Within r2SCAN meta-GGA, the (10-12) facet of Nb2Mn3Al (space group #194) is found to have an E_surf of 2.44 J m-2.
Ti5Tl (space group Cmmm) was studied in r2SCAN meta-GGA, where its max. atomic moment equals 1.18 μB, its μ0M equals 0.00 T, its modulus of the electron spin polarization P(EF) equals 0.00 % and its energy gain of the FM state over the most stable alternative spin configuration equals -45 meV per magnetic atom.